Calculations on a mercury-on-gallium substitution in hexagonal Mg₂Cu₃Ga (space group P6₃/mmc, hexagonal) (on 1 of 6 sublattice sites) with DFT-LDA yield a mean density of states in a window of roughly ±0.4 eV centred on EF of 0.288 states/eV per atom.
Calculations on neutral yttrium on the manganese site in orthorhombic YMnAlS₄ (space group Imma, orthorhombic) (28 atoms per supercell) with r²SCAN (remark: not the ground state) yield a mean density of states in a window of roughly ±0.4 eV centred on EF of 0.098 states/eV per atom, a spin polarization P close to the Fermi level of -36.77 %, a total spin moment ms of the cell of 14.38 μ_B and a maximum spin magnetic moment on a single atom of 4.351 μ_B.
Calculations on neutral nickel on the iridium site in orthorhombic HfIrRhNi (space group Pmmm, orthorhombic) (32 atoms per supercell) with GGA-PBEsol yield a mean density of states in a window of roughly ±0.4 eV centred on EF of 0.869 states/eV per atom.
With r²SCAN, we obtain for monoclinic HfTi₃Ni₃Si₅ (space group Pm, monoclinic) a mean density of states in a window of roughly ±0.4 eV centred on EF of 0.624 states/eV per atom.
With r²SCAN, we obtain for orthorhombic TiCo₃Al₂ (space group Cmmm, orthorhombic) a mean density of states in a window of roughly ±0.4 eV centred on EF of 0.370 states/eV per atom, a spin polarization P close to the Fermi level of 56.29 % and a maximum spin magnetic moment on a single atom of 0.677 μ_B.
Calculations on AgAuAl (space group Fmm2) with GAM (remark: doubtful: it relaxed to a cell whose proportions differ from the given one's by over 8%) yield a mean density of states in a window of roughly ±0.4 eV centred on EF of 0.261 states/eV per atom.
Calculations on tetragonal Ti₂Co (space group I4/mcm, tetragonal) with r²SCAN yield a mean density of states in a window of roughly ±0.4 eV centred on EF of 1.183 states/eV per atom.
Calculations on a lead-on-aluminum substitution (next to 6 Al and 8 Fe) in tetragonal Fe₂NiAl₃ (space group P4/mmm, tetragonal) (on 1 of 12 sublattice sites) with GGA-PBEsol yield a mean density of states in a window of roughly ±0.4 eV centred on EF of 0.854 states/eV per atom, a spin polarization P close to the Fermi level of -19.38 % and a maximum spin magnetic moment on a single atom of 0.234 μ_B.
Calculations on tetragonal CrFe₂Ni₉ (space group P4/mmm, tetragonal) with GGA-PBEsol yield a mean density of states in a window of roughly ±0.4 eV centred on EF of 1.023 states/eV per atom, a spin polarization P close to the Fermi level of -11.95 % and a maximum spin magnetic moment on a single atom of 2.942 μ_B.
Calculations on a neutral cobalt vacancy defect (site 2 of 4) in trigonal TiNb₃Co₈ (space group P3m1, trigonal) (36 atoms per supercell) with r²SCAN (remark: doubtful) yield a mean density of states in a window of roughly ±0.4 eV centred on EF of 1.180 states/eV per atom, a spin polarization P close to the Fermi level of -21.67 %, a total spin moment ms of the cell of 34.4 μ_B and a maximum spin magnetic moment on a single atom of 1.778 μ_B.
With r²SCAN, we obtain for orthorhombic Sc₂Pd₈Zn₂InGa₃ (space group Immm, orthorhombic) a mean density of states in a window of roughly ±0.4 eV centred on EF of 0.347 states/eV per atom and a formation energy referenced to the Immm phases of ScPd₄ZnGa₂ and ScPd₄ZnIn₂ of 3.977 meV/atom.
With HSE, we obtain for orthorhombic ScCrO₄ (space group Cmcm, orthorhombic) a mean density of states in a window of roughly ±0.4 eV centred on EF of 0.001 states/eV per atom and a maximum spin magnetic moment on a single atom of 0.815 μ_B.
Calculations on monoclinic Mo₂Cr₃C₂ (space group C2/m, monoclinic) with HSE yield a mean density of states in a window of roughly ±0.4 eV centred on EF of 0.467 states/eV per atom.
Calculations on an aluminum-on-nickel substitution in tetragonal NiAgCu₂ (space group P4/mmm, tetragonal) (on 1 of 8 sublattice sites) with r²SCAN yield a mean density of states in a window of roughly ±0.4 eV centred on EF of 0.503 states/eV per atom.
With HSE06+D3(BJ), we obtain for trigonal Hf₃Zr₂Se₆Te₄ (space group P3m1, trigonal) a mean density of states in a window of roughly ±0.4 eV centred on EF of 0.157 states/eV per atom.
With GGA-PBEsol, we obtain for tetragonal Ir₃Sn (space group P4/mmm, tetragonal) a mean density of states in a window of roughly ±0.4 eV centred on EF of 0.977 states/eV per atom.
Calculations on orthorhombic Ti₂PdSiGe (space group Pmc2₁, orthorhombic) with GGA-PBEsol yield a mean density of states in a window of roughly ±0.4 eV centred on EF of 0.626 states/eV per atom, an arithmetic mean of the Voigt and Reuss shear moduli of 92.66 GPa, a Young's modulus (Voigt–Reuss–Hill average) of 233.2 GPa, a maximum zone-centre vibrational frequency of the computational cell of 411.1 cm-1, a formation energy referenced to the P4/mbm phases of Ti₂PdSi₂ and Ti₂PdGe₂ of 1.816 meV/atom and a Poisson's ratio (Hill) of 0.258.
With GGA-PBEsol, we obtain for orthorhombic Mo₂WNi₃P₃ (space group Amm2, orthorhombic) a mean density of states in a window of roughly ±0.4 eV centred on EF of 0.634 states/eV per atom and a formation energy referenced to the P6̄2m phases of WNiP and MoNiP of -2.335 meV/atom.
With mBEEF, we obtain for a gallium-on-aluminum substitution in trigonal Sr₃HfAl₂O₉ (space group P3̄m1, trigonal) (doped with 25% gallium) a mean density of states in a window of roughly ±0.4 eV centred on EF of 0.600 states/eV per atom.
With GGA-PBEsol, we obtain for a neutral molybdenum vacancy defect (site 3 of 3) in rhombohedral TiMo₇ (space group R3̄m, rhombohedral) (32 atoms per supercell) a mean density of states in a window of roughly ±0.4 eV centred on EF of 0.685 states/eV per atom.
With GGA-PBEsol, we obtain for rhombohedral Ni₃InSnS₂ (space group R3̄m, rhombohedral) a mean density of states in a window of roughly ±0.4 eV centred on EF of 0.483 states/eV per atom.
With r2SCAN+SOC, we obtain for Ga substituting for Co in C15 TiCo2 (space group Fd-3m) (25% Ga) (remark: doubtful: the average over energy may be far from the value at the Fermi level itself, and can even change the other way) a mean density of states in a window of roughly ±0.4 eV centred on EF of 1.154 states/eV per atom.
Calculations on a neutral selenium vacancy defect (site 2 of 2) in monoclinic Pt₃S₂Se₂Te₂ (space group Cm, monoclinic) (36 atoms per supercell) with r2SCAN+D3(BJ) yield a mean density of states in a window of roughly ±0.4 eV centred on EF of 0.282 states/eV per atom.
With r²SCAN, we obtain for a boron-on-nitrogen substitution in δ-WN (space group P6̄m2, hexagonal) (doped with 3.7% boron) a mean density of states in a window of roughly ±0.4 eV centred on EF of 0.468 states/eV per atom.
With GGA-PBEsol, we obtain for a thallium-on-indium substitution in rhombohedral La₄AuAg₂In (space group R3̄m, rhombohedral) (on 1 of 4 sublattice sites) a mean density of states in a window of roughly ±0.4 eV centred on EF of 0.947 states/eV per atom.
With GGA-PBEsol, we obtain for hexagonal ZrPtGa (space group P6̄2m, hexagonal) a mean density of states in a window of roughly ±0.4 eV centred on EF of 0.364 states/eV per atom.
With GGA-PBEsol, we obtain for La2Fe2GeSi (space group P4mm) a mean density of states in a window of roughly ±0.4 eV centred on EF of 0.920 states/eV per atom.
With DFT-LDA, we obtain for a phosphorus-on-tellurium substitution (site 1 of 3) in monoclinic Sn₅Te₆ (space group C2/m, monoclinic) (on 1 of 18 sublattice sites) a mean density of states in a window of roughly ±0.4 eV centred on EF of 0.530 states/eV per atom.
With r2SCAN+SOC, we obtain for a neutral nitrogen vacancy defect (site 3 of 4) in trigonal Nb₃VN₄ (space group P3m1, trigonal) (32 atoms per supercell) a mean density of states in a window of roughly ±0.4 eV centred on EF of 0.536 states/eV per atom.
With r2SCAN+SOC, we obtain for a carbon-on-phosphorus substitution (site 1 of 2) in orthorhombic MgPtP (space group Pmc2₁, orthorhombic) (on 1 of 8 sublattice sites) a mean density of states in a window of roughly ±0.4 eV centred on EF of 0.201 states/eV per atom.
Calculations on a neutral silicon vacancy defect (site 4 of 5) in trigonal HfCo₂NiSi₅ (space group P3m1, trigonal) (36 atoms per supercell) with GGA-PBEsol yield a mean density of states in a window of roughly ±0.4 eV centred on EF of 0.357 states/eV per atom.
With rev-vdW-DF2, we obtain for a germanium-on-carbon substitution (next to 2 Ta and 4 Ti) in cubic TaTi₃C₄ (space group Pm3̄m, cubic) (on 1 of 16 sublattice sites) a mean density of states in a window of roughly ±0.4 eV centred on EF of 0.286 states/eV per atom.